Computed values

According to r2SCAN, LuAuBe (P63/mmc) has a net moment of 0.0 μB per atom. According to r²SCAN+U, KCoO2 (P-3m1) has a net moment of 0.0 μB per atom. At the r2SCAN level, Cs2KBi (F-43m) shows a net moment of 0.0 μB per atom. At the r2SCAN level, ThPtSi (P6₃/mmc, hexagonal) shows a net moment of 0.0 μB per atom. According to r2SCAN, Na₆MgSeS₃ (Pmn2₁, orthorhombic) has a net moment of 0.0 μB per atom. At the r²SCAN+U+rVV10 level, NbMoCl₇ (C2/m, monoclinic) shows a net moment of 0.0 μB per atom. According to r²SCAN+rVV10, Sr₂CuPdO₄ (P2₁/m, monoclinic) has a net moment of 0.0 μB per atom. At the r2SCAN level, Hf₆PtAl₂ (P6̄2m, hexagonal) shows a net moment of 0.0 μB per atom.